DFT results

Within HSE06@PBE, a neutral gallium antisite on the indium site (Ga(In)) in InGaS2 [P-6m2] (32 atoms/cell) (remark: doubtful) is found to have a calculated widest gap in the density of states around EF of 1.770 eV.

A neutral Al vacancy in GaAlAsSb [R3m] (28-atom cell) was studied in PBE, where its calculated widest gap in the density of states around EF equals 0.429 eV and its calculated energy separation between the highest filled and lowest empty states equals 0.000 eV.

An aluminum atom occupying a tin lattice site (Al(Sn)) in SnSi2O6 [C2] (1/4 substitution) was studied in LDA, where its calculated widest gap in the density of states around EF equals 3.348 eV and its calculated energy separation between the highest filled and lowest empty states equals 0.000 eV.

Within BLYP, InAl3O6 [R3] is found to have a calculated widest gap in the density of states around EF of 3.851 eV and a calculated energy separation between the highest filled and lowest empty states of 3.851 eV.